Calculated properties

Sc(TeO3)F (Pnna, no. 52) by r2SCAN meta-GGA -> mass per unit volume 4.48 g/cm³, decomposition energy ΔE_d (compound minus competing phases) -18 meV atom⁻¹, E_coh 5.21 eV/atom
t-zirconium(IV) oxide by r2SCAN meta-GGA -> bulk modulus B_0 188 GPa [experiment: ZrO2 (ZrO2 type, 7-coordinated, P21/c): bulk modulus 210 GPa]
intermetallic Sc8RuAg2 (C2/m, no. 12) by r2SCAN meta-GGA -> rigidity modulus 36 GPa, Young's modulus E 94 GPa
AgGa(SO4)2 (C2/m, no. 12) by HSE06 hybrid DFT -> clamped-ion dielectric permittivity ε(∞) 2.61, min ω_opt(Γ) 22 cm-1, maximum zone-center phonon frequency with LO-TO splitting 1315 cm-1